the gas-phase reaction Cu(tfac)2 → Cu(tfac) + tfac, tfac: trifluoroacetylacetonato | r²SCAN-D4//PBE0-D3(BJ) (remark: not checked against measurements) | bond dissociation enthalpy (BDE) at 298 K: 338.2 kJ/mol
GaSb (gallium antimonide) (space group #216), zirconium on a gallium site at an antiphase domain boundary lying on (110), charge +1 | r²SCAN (VASP) (remark: not checked against measurements) | E_seg at the site nearest the fault plane, negative for binding: 0.469 eV | E_seg at the most stable site near the fault, negative for binding: -0.025 eV
polar o-ZrO2 with 6.25% of the cations replaced by Sr and 3.12% of the O sites left vacant as compensation, (001) film at -2% biaxial strain, one quasi-random Zr30Sr2O62 cell, single domain, axis 1 the long one and 3 along the polarization as counted from fluorite | DFT (r2SCAN) (remark: not checked against measurements) | stress-form piezoelectric constant (e31): -0.67 C m⁻² | stress-form piezoelectric constant (e32): -2.20 C m⁻² | stress-form piezoelectric constant (e15): -0.11 C m⁻² | stress-form piezoelectric constant (e24): 0.65 C m⁻²
hydroxylated MgO(111) surface with 13.1 bridging OH groups per nm², N atom (in C6H18HfN3; bonded to 2 C and Hf; accepting an H bond from O; one of 3 alike) of the adsorbed product of the step O-H* + Hf(NMe2)4 → O-Hf(NMe2)3* + HNMe2, coverage 1.09 per nm² | r²SCAN on r²SCAN+rVV10 geometries (remark: the product may have lower forms) | ground-state QTAIM charge of N: -1.30 e | Bader charge of N with the core hole (hole charge included): -1.20 e | adsorbate Bader electron gain in the core-hole state (overstates charge transfer): 0.16 | range (max − min) of N 1s shifts over like atoms in the initial-state approximation: 0.22 eV
La-doped, O-deficient anatase TiO2 (4 La_Ti + 2 V_O in 8 f.u.), lowest arrangement found, stress-free, space group P21/c | r²SCAN+rVV10 (remark: not checked against measurements; the anatase cell is probably only metastable; the anatase cell is partly reconstructed) | average distance from Ti to its bonded neighbors: 1.817 Å | shortest Ti–ligand distance: 1.804 Å | effective number of nearest neighbors around Ti: 4 | maximum displacement of titanium atoms from their ideal sites: 1.20 Å | average distance from La to its bonded neighbors: 2.419 Å | shortest La–ligand distance: 2.394 Å
Ta (tantalum metal) (space group #229), in biaxial tension in (110), equal strains in the plane, free along its normal | DFT (r2SCAN) | length of the most stretched Ta–Ta bond at 0% biaxial strain: 3.303 Å | length of the most stretched Ta–Ta bond at 0.8% biaxial strain: 3.329 Å | length of the most stretched Ta–Ta bond at 2% biaxial strain: 3.369 Å | length of the most stretched Ta–Ta bond at 4% biaxial strain: 3.435 Å | length of the most stretched Ta–Ta bond at 6% biaxial strain: 3.501 Å
Ir (iridium) (space group #225), vacancy-mediated Ir self-diffusion jump, 2.72 Å jump with fractional vector 0, 0.5, 0.5 | DFT (r2SCAN) (remark: not checked against measurements) | forward hop barrier: 2.67 eV
2H-tungsten diselenide, N-for-Se substitution next to a Se monovacancy (NSe–VSe), 2H polytype, at the measured lattice, charge +1, atom: Se with 3 W at 2.50 to 2.55 Å, 3.2 Å from the defect | HSE06 ΔSCF on r²SCAN geometries (remark: such values missed their lab check, which had only other elements) | binding-energy shift of the Se 3d photoemission peak from its position in the defect-free material: 0.51 eV